Calculated properties

Q: What does SG4 give for chalcopyrite zinc tin phosphide?
A: The calculated band gap is 0.89 eV.
When it is measured, the band gap is 1.62 eV.

Task: estimate the evGW@r²SCAN result for monoclinic As3LiO8 [No. 12].
Answer: calculated band gap 4.93 eV

Task: estimate the r²SCAN+SOC result for hexagonal AgSrZn [No. 189].
Answer: calculated band gap 0.00 eV

Task: estimate the HSE06 hybrid DFT result for trigonal Cd2Mg2SSe3 [No. 156].
Answer: calculated band gap 2.30 eV

Q: What does DFT-LDA give for BaMgPF [P4/nmm]?
A: The calculated band gap is 1.64 eV.

Task: estimate the HSE06 hybrid DFT result for monoclinic AgHg2InSe4 [No. 5].
Answer: calculated band gap 0.38 eV

Q: What does HSE12 give for Hf4GaO8 [F-43m]?
A: The calculated band gap is 0.00 eV.

Q: What does r2SCAN meta-GGA give for tetragonal Ba3Bi2O7 [No. 139] ((001)-plane biaxial strain: +3%)?
A: The calculated band gap is 0.00 eV.

Q: What does r²SCAN+rVV10 give for triclinic C42F28 [No. 2]?
A: The calculated band gap is 1.41 eV.

Task: estimate the HSE06 hybrid DFT result for MnCO3 [P2/c] (spins up-up-down).
Answer: calculated band gap 4.77 eV

Q: What does HSE06 hybrid DFT give for Co4PdNi [P-6m2]?
A: The calculated band gap is 0.00 eV.

Q: What does HSE06 hybrid DFT give for ScIr2Co [P4/mmm]?
A: The calculated band gap is 0.00 eV.

Q: What does HSE06 hybrid DFT give for triclinic Au2Ta3V [No. 1]?
A: The calculated band gap is 0.00 eV.

Q: What does PBEsol+U give for rutile vanadium dioxide [No. 136] (+1.5% strain applied along the [110] axis)?
A: The calculated band gap is 0.00 eV.
In the lab, unstrained VO2 (phase not stated) shows a band gap of 0.67 eV (semiconducting state, below transition).

Task: estimate the HSE03+SOC result for monoclinic Pb7S5Se2 [No. 12] ((001)-plane biaxial strain: -1.5%).
Answer: calculated band gap 0.00 eV

Q: What does DFT (PBEsol) give for EuCo4P3 [P4/mmm] (+1% biaxial strain in the (001) plane)?
A: The calculated band gap is 0.00 eV.

Task: estimate the DFT-LDA result for monoclinic AlCu4Li [No. 12] (+1% strain applied along the [001] axis).
Answer: calculated band gap 0.00 eV

Task: estimate the r2SCAN meta-GGA result for monoclinic Cr2W5 [No. 12] ((010)-plane biaxial strain: +2.4%).
Answer: calculated band gap 0.00 eV

Q: What does DFT (PBEsol) give for tetragonal LiPt8 [No. 139]?
A: The calculated band gap is 0.00 eV.

Q: What does r2SCAN meta-GGA give for monoclinic Ba2GeMg4O14Si3 [No. 6]?
A: The calculated band gap is 4.68 eV.

Q: What does v2-sregTM give for cubic GaInNb6 [No. 200] (ε = +2.4% along [111], all other strain components zero)?
A: The calculated band gap is 0.00 eV.

Task: estimate the r2SCAN meta-GGA result for trigonal INiO6Rb [No. 149] (external pressure of 3 GPa).
Answer: calculated band gap 1.72 eV

Q: What does HSE12s give for rhombohedral tin [No. 166]?
A: The calculated band gap is 0.00 eV.
Experiment gives Sn (α) a band gap of 0.0 eV (0 K, direct).

Q: What does HSE06 hybrid DFT give for trigonal PbS3Sn2 [No. 164] (-1.5% strain applied along the [1-100] axis)?
A: The calculated band gap is 0.00 eV.